First-principles data

Compound, Theory, Minimum adsorbate–surface C–Co distance [angstrom], Minimum adsorbate–surface N–Co distance [angstrom], Length of the longest C-N bond within the adsorbed species [angstrom], Length of the longest C-H bond within the adsorbed species [angstrom]
CH3N(C)CH(ads) on Co(0001), rev-vdW-DF2, 1.83, 2.08, 1.47, 1.11